First-principles data

## Al(CH3)3 adsorbed on Al-terminated θ-CuAl2(001) precovered with 2.2 acac per nm², 1.83 nm² cell, acac: acetylacetonate
rev-vdW-DF2 results
remark: this method missed its lab check on clean surfaces; the layer has a lower arrangement that the search missed
adsorption energy, with more negative values meaning stronger binding: -0.46 eV

## tetragonal P42/nmc ZrO2 with Mn substituting 3.12% of the cation sites and charge-compensating vacancies on 1.56% of the O sites, relaxed lattice parameters and positions (zero stress), one Zr31MnO63 SQS, no configurational averaging
PBEsol results
remark: the same calculation in r2SCAN+rVV10 missed its lab check
relative energy with respect to the ferroelectric Pca2_1 phase: 17.6 meV per formula unit